DFT results

| Compound | Method | Remark | Result |
|---|---|---|---|
| ZrO₂(100) (polar orthorhombic hafnia type)/Sn(100) interface | r2SCAN+rVV10 | - | spacing 2.19 Å |
| cubic ScPt₃(110) deposited on cubic CaF₂(110) | r2SCAN+rVV10 | - | shortest distance across 2.30 Å; interface dipole 1.56 eV |
| R-3m MgCN2(01-12) on P4/nmm SnO(001) | r2SCAN+rVV10 | - | work of separation 0.254 J/m²; shortest distance across 3.44 Å; interface dipole 0.0368 eV |
| fcc Au(100) deposited on cubic CaTe(100), lattice match 2 | r2SCAN+rVV10 | this method failed a lab check: work of separation | work of separation 1.05 J/m² |